amorphous Ru50Ti50 with one Ru atom replaced by Bi, site average by RPBE on r2SCAN geometries (remark: not checked against measurements; a learned potential made the glass; some hops end in hardly any well; only 2 sites gave a value; sites were chosen for an easy hop of the host's atom) -> barrier to jump into a neighbouring Ru vacancy 0.37 eV